DFT results

HSE12s predicts that intermetallic Rh$_{2}$Co$_{3}$Ni (C2/m, no. 12) (uniaxially strained by +1% along [001]) has a magnetic moment of 1.66 μ_B/atom.

DFT (PBEsol) predicts that the molybdenum aluminum antimonide Mo$_{2}$AlSb$_{3}$ (P$\bar{4}$m2, no. 115) has a magnetic moment of 0.15 μ_B/atom.

r2SCAN+D3(BJ) predicts that V$_{2}$SSe$_{2}$Te (P3m1, no. 156) has a magnetic moment of 0.40 μ_B/atom.

optB88-vdW+SOC predicts that VF$_{2}$Cl$_{2}$ (P2/c, no. 13) (at a pressure of 3 GPa) has a magnetic moment of 0.20 μ_B/atom.

DFT (PBEsol) gives TiNi2Si2 (P4/mbm) (on the lattice of MoNi2Si2) (remark: doubtful) a magnetic moment of 0.04 μ_B/atom.

DFT (PBEsol) predicts that monoclinic Gd$_{2}$O$_{3}$ (C2/m, no. 12) has a magnetic moment of 2.80 μ_B/atom.

DFT (PBEsol) gives the manganese aluminum silicide Mn$_{2}$AlSi$_{2}$ (P$\bar{3}$m1, no. 164) (remark: not the ground state) a magnetic moment of 0.73 μ_B/atom.

BLYP predicts that intermetallic Mn$_{2}$CrSn (F$\bar{4}$3m, no. 216) has a magnetic moment of 2.37 μ_B/atom.

vdW-DF-cx gives Na3MnH6 (R-3, rhombohedral) a magnetic moment of 0.20 μ_B/atom.

r2SCAN meta-GGA gives intermetallic CoNi$_{5}$Al$_{2}$ (I4/mmm, no. 139) a magnetic moment of 0.37 μ_B/atom.

LDA (VWN) predicts that VSc$_{3}$O$_{4}$Br$_{4}$ (Fmm2, no. 42) (at a pressure of 6 GPa) has a magnetic moment of 0.17 μ_B/atom.

rMS-RPBEl gives intermetallic MnRh$_{4}$ (I4/m, no. 87) (remark: not the ground state) a magnetic moment of 0.64 μ_B/atom.

DFT (PBEsol) gives EuLaPo$_{2}$ (P4/mmm, no. 123) (shear strain of +2.25% between the [001] and [100] directions) a magnetic moment of 1.76 μ_B/atom.

HSE03 predicts that the sodium cerium sulfide NaCeS$_{2}$ (R$\bar{3}$m, no. 166) has a magnetic moment of 0.25 μ_B/atom.

rVV10 predicts that HfMoS2Te2 (P-3m1) has a magnetic moment of 0.36 μ_B/atom.

DFT (PBEsol) gives the yttrium molybdenum oxide YMoO$_{3}$ (Pnma, no. 62) (uniaxially strained by -1.2% along [001]) (remark: not the ground state) a magnetic moment of 0.15 μ_B/atom.

HISS predicts that VMnIn2 (F-43m) has a magnetic moment of 2.20 μ_B/atom.

r2SCAN meta-GGA predicts that intermetallic ScTiFe$_{2}$Re$_{2}$ (Imm2, no. 44) (remark: doubtful) has a magnetic moment of 0.70 μ_B/atom.

HSE06 hybrid DFT gives intermetallic WMoIrCo (Pmmm, no. 47) (lattice fixed to that of WMoIrPt) a magnetic moment of 0.25 μ_B/atom.

SCAN+rVV10 gives NaCoF6 (R-3) (on the lattice of NaIrF6) a magnetic moment of 0.25 μ_B/atom.

DFT (PBEsol) gives the cesium molybdenum fluoride Cs$_{2}$MoF$_{5}$ (P4/mmm, no. 123) (remark: not the ground state) a magnetic moment of 0.38 μ_B/atom.

PBEsol+SOC predicts that intermetallic CoGa (P2$_{1}$3, no. 198) has a magnetic moment of 0.21 μ_B/atom.

HSE06 hybrid DFT predicts that Mn5S2Te3 (R3m) (on the lattice of Zn5S2Te3) has a magnetic moment of 2.50 μ_B/atom.

rVV10 predicts that Ti$_{2}$VSe$_{4}$Te$_{2}$ (C2/m, no. 12) has a magnetic moment of 0.15 μ_B/atom.